Simulation summary

Formula & Space group & Case & Functional & Remark & Electron band mass [mₑ] \\
\hline
Cs2ZnSi & Cmcm, No. 63 & - & DFT (r2SCAN) & doubtful & 0.49 \\
BaCaBiBr & R-3m, No. 166 & - & hybrid DFT (HSE06) & doubtful & 0.21 \\
P2S3 & P2_1/c, No. 14 & - & DFT (LDA) & - & 1.06 \\
MgIn2GeN4 & I-42m, No. 121 & - & TASK & - & 0.17 \\
BiSbO4 & I41/amd & on the lattice of BiVO4 & DFT (PBEsol) & doubtful: two programs disagree under PBEsol & 0.91 \\
Na3TeF & Pm-3m, No. 221 & (001) biaxial strain, ε = +0.5% & LMBJ & - & 0.37 \\
ZrO2 & P3121 & on the lattice of TiO2 & AM05+U & doubtful & 0.64 \\
Ba2Lu2O5 & Ima2, No. 46 & (100) biaxial strain, ε∥ = +1.5%, ε⊥ = 0 & DFT (PBEsol) & - & 0.46 \\
C4H6 & C2/m & -0.75% biaxial strain in the (001) plane & rVV10 & - & 0.69 \\
SrHfGe2O6 & F-43m, No. 216 & - & r2SCAN+rVV10 & doubtful & 0.38 \\
RbKC2O2 & Cmcm & -1.5% uniaxial strain along [010] & DFT (r2SCAN) & - & 0.64 \\
Os2As2TeSe & P-1, No. 2 & - & DFT (r2SCAN) & doubtful & 0.56 \\
Ba2NbIrO6 & Fm-3m, No. 225 & - & DFT (PBEsol) & doubtful & 0.38 \\
CdZnGeSe4 & I-4, No. 82 & - & DFT (r2SCAN) & - & 0.16 \\
Ba3ZrTi2O9 & Amm2 & +1% biaxial strain in the (001) plane, other dimensions held & LAK & - & 0.95 \\
Hg2Cd6S7Se & P3m1 & - & SCAN+rVV10 & - & 0.09 \\